Calculated properties

Within r2SCAN+rVV10, orthorhombic Cs₄HfIn₄SiP₈ (space group I222) is found to have a shear modulus of 17 GPa and a Young's modulus of 43 GPa.

Within r2SCAN+rVV10, NaZr6Al6C9Sb2 (space group P-3m1) is found to have a share of the equilibrium shape on its main form of face of 59 %, an elongation of the equilibrium shape of 1 and a sphericity of the equilibrium shape of 0.74.

rhombohedral BiZn₈Co₁₅S₃₂ (space group R3̄m) was studied in DFT (r2SCAN), where its volume equals 16.2 Å³ per atom.

The (100) surface plane of monoclinic Sc₅Th₂Zr₃C₃N₇ (space group Cm) was studied in DFT (r2SCAN), where its surface energy equals 0.61 J/m².